{"formula": "K2PbPuS4", "sg": "P2/m", "xc": "r2SCAN+rVV10", "Pu spin moment magnitude (with SOC) [Bohr magnetons]": 3.85}
{"formula": "UNiCaS3", "sg": "Cmcm, #63", "xc": "r²SCAN", "Ni spin moment magnitude (with SOC) [Bohr magnetons]": 0.27, "U spin moment magnitude (with SOC) [Bohr magnetons]": 1.92, "total spin moment (SOC included) [μB per formula unit]": 1.90}
{"formula": "Y3C2Sb", "sg": "P63/mmc, #194", "xc": "r²SCAN", "C spin moment magnitude (with SOC) [Bohr magnetons]": 0.16, "total spin moment (SOC included) [μB per formula unit]": 0.46}
{"formula": "HfCe2K3S6", "sg": "C2/m, #12", "xc": "r2SCAN+rVV10", "Ce spin moment magnitude (with SOC) [Bohr magnetons]": 1.02}
{"formula": "NiCo2W", "sg": "I4/mmm, #139", "xc": "r²SCAN", "Co spin moment magnitude (with SOC) [Bohr magnetons]": 1.10}
{"formula": "Ir6MnNb", "sg": "P-6m2, #187", "xc": "r²SCAN", "Mn spin moment magnitude (with SOC) [Bohr magnetons]": 3.50}
{"formula": "ScCoPtAl", "sg": "F-43m", "xc": "r²SCAN", "Co spin moment magnitude (with SOC) [Bohr magnetons]": 1.53}
{"formula": "MnU6", "sg": "I4/mcm, #140", "xc": "r²SCAN", "Mn spin moment magnitude (with SOC) [Bohr magnetons]": 1.60, "total spin moment (SOC included) [μB per formula unit]": 1.45}